α-Ta<sub>2</sub>C, Ir-on-Ta substitution (Ir<sub>Ta</sub>), 16.7% Ir / HSEsol / density of states within about 0.4 eV of the Fermi level 0.352 states/eV per atom
AlSc<sub>2</sub>Si<sub>2</sub> (Immm), neutral vacancy on the Si sublattice (V<sub>Si</sub>), 40-atom cell / v2-sregTM / density of states within about 0.4 eV of the Fermi level 0.469 states/eV per atom
HfTe3 (P21/m), I substituting for Te (site 1 of 3), 1 in 24 / vdW-DF3-opt2 / density of states within about 0.4 eV of the Fermi level 0.315 states/eV per atom
Zn<sub>7</sub>Ta<sub>6</sub> (R-3m) / HISS / density of states within about 0.4 eV of the Fermi level 0.332 states/eV per atom
ZnPd<sub>6</sub>La<sub>2</sub> (P-3m1), neutral B at an interstitial site (B<sub>i</sub>), 27-atom cell / HSE06 / density of states within about 0.4 eV of the Fermi level 0.256 states/eV per atom
Zr<sub>3</sub>Sb<sub>4</sub> (I4/mmm), Hf-on-Zr substitution (Hf<sub>Zr</sub>) (14-fold site), 1 in 15 / r²SCAN / density of states within about 0.4 eV of the Fermi level 0.469 states/eV per atom
RuIr2Cu2Al4 (C2) / PBEsol / density of states within about 0.4 eV of the Fermi level 0.644 states/eV per atom
Ti<sub>4</sub>C<sub>2</sub>SSe (P-6m2), Cl-on-S substitution (Cl<sub>S</sub>), 1 in 4 / HSE03 / density of states within about 0.4 eV of the Fermi level 0.293 states/eV per atom
MAX-phase GaTa<sub>2</sub>C, Cr-on-Ta substitution (Cr<sub>Ta</sub>), 1 in 16 / HSE06 / density of states within about 0.4 eV of the Fermi level 0.289 states/eV per atom
RhTi<sub>3</sub>Hf<sub>2</sub> (R-3m), neutral Hf-on-Ti antisite (Hf<sub>Ti</sub>), 24-atom cell / r²SCAN / density of states within about 0.4 eV of the Fermi level 1.177 states/eV per atom
LaScAu4In2 (R-3m), Pd substituting for Au (14-fold site), 1 in 16 / HISS / density of states within about 0.4 eV of the Fermi level 0.372 states/eV per atom
IrZnGa4 (I4/mcm) / r²SCAN / density of states within about 0.4 eV of the Fermi level 0.400 states/eV per atom
Al<sub>2</sub>Zr<sub>3</sub>O (P4<sub>1</sub>32), S-on-O substitution (S<sub>O</sub>), 1 in 4 / r2SCAN+D3(BJ)-ATM / density of states within about 0.4 eV of the Fermi level 0.462 states/eV per atom
delta′-NbN, F-on-N substitution (F<sub>N</sub>), 25% F / LDA (VWN)+SOC / density of states within about 0.4 eV of the Fermi level 0.551 states/eV per atom
Cu<sub>2</sub>PdHf<sub>2</sub> (P4/mbm), Ag-on-Pd substitution (Ag<sub>Pd</sub>), 1 in 6 / r²SCAN / density of states within about 0.4 eV of the Fermi level 0.714 states/eV per atom
Zn<sub>5</sub>Pd<sub>6</sub>Hf (Cmmm), neutral vacancy on the Pd sublattice (V<sub>Pd</sub>) (next to 2 Hf, 4 Pd and 6 Zn), 36-atom cell / HSEsol / density of states within about 0.4 eV of the Fermi level 0.259 states/eV per atom